At the r²SCAN+rVV10 level, Cs₃ErY₂Te₆ in C2/m, monoclinic (remark: 4f levels left out) shows a computed Eg^dir of 2.15 eV, a computed band-gap energy (incl. SOC) of 1.26 eV and a computed SOC-corrected minimum direct gap of 2.02 eV.